First-principles data

Within r2SCAN on HSE06 geometries, a Mo-for-Ga substitution (Mo$_{\mathrm{Ga}}$) in GaN (charge +2, spin 1/2, about Cs symmetry, nucleus: Ga with 4 N at 1.91 to 2.02 Å, 3.25 Å from the atom with the most spin, mean of 2 alike) (remark: the isotropic part lacks core polarization; in a test radical the isotropic part was over 25% off the all-electron value) is found to have an isotropic ⁶⁹Ga hyperfine coupling a of 75.5 MHz and an axial ⁶⁹Ga hyperfine coupling b (A∥ = a + 2b) of 4.91 MHz.
Within PBEsol on HSE06 geometries, Ti on Ga's site next to interstitial O in β-Ga2O3 [C2/m] (charge 0, spin 1/2, on the Ga site with 6 O at a mean 2.00 Å, about C1 symmetry, nucleus: Ga with 5 O at 1.85 to 2.01 Å, 2.01 Å from the atom with the most spin) (remark: this charge is never the stable one; the isotropic part lacks core polarization) is found to have an isotropic ⁶⁹Ga hyperfine coupling a of -67.8 MHz and an axial ⁶⁹Ga hyperfine coupling b (A∥ = a + 2b) of -1.51 MHz.
Within DD-PBE0 on HSE06 geometries, Si on Ga's site next to interstitial H in zinc-blende GaAs [F-43m] (charge +1, spin 1/2, about C3v symmetry, nucleus: Ga with 4 As at 2.44 to 2.46 Å, 5.88 Å from the atom with the most spin, mean of 3 alike) (remark: this charge is never the stable one; the isotropic part lacks core polarization) is found to have an isotropic ⁶⁹Ga hyperfine coupling a of 47.9 MHz and an axial ⁶⁹Ga hyperfine coupling b (A∥ = a + 2b) of 3.59 MHz.
Within PBEsol on HSE06 geometries, the Te–Si complex (Te$_{\mathrm{P}}$–Si$_{\mathrm{Ga}}$) in GaP (charge +1, spin 1/2, about C3v symmetry, nucleus: Ga with 4 P at 2.36 to 2.37 Å, 7.74 Å from the atom with the most spin, mean of 6 alike) (remark: this charge is never the stable one; rough, as it's sensitive to the k-mesh; the isotropic part lacks core polarization) is found to have an isotropic ⁶⁹Ga hyperfine coupling a of 21.9 MHz and an axial ⁶⁹Ga hyperfine coupling b (A∥ = a + 2b) of 0.69 MHz.
Within PBEsol on HSE06 geometries, Ga on Si's site next to Mg on Si's site in 4H-SiC [P63mc] (4H polytype, charge 0, spin 3/2, on the hexagonal site of Si and the quasi-cubic site of Si, about Cs symmetry, nucleus: Ga with 4 C at 1.99 Å, part of the defect, 1.99 Å from the atom with the most spin) (remark: the isotropic part lacks core polarization) is found to have an isotropic ⁶⁹Ga hyperfine coupling a of -24.9 MHz and an axial ⁶⁹Ga hyperfine coupling b (A∥ = a + 2b) of 2.54 MHz.